We ran r²SCAN with independent particles and HSE06's gap on monoclinic NbHg2SbO6 (C2, monoclinic) and found that its νd is 15.5, its difference in optical absorption threshold between polarizations is 0.84 eV, its IPA optical dielectric constant is 4.25, its theoretical maximum solar cell efficiency for a film 500 nm thick is 2.1 % and its α at λ = 589 nm is 0.00 per μm.
When In2WO4 (P-3m1) is calculated with r²SCAN with independent particles and HSE06's gap, the νd is 11.4, the difference in optical absorption threshold between polarizations is 0.05 eV, the IPA optical dielectric constant is 4.70, the theoretical maximum solar cell efficiency for a film 500 nm thick is 0.9 % and the α at λ = 589 nm is 0.00 per μm.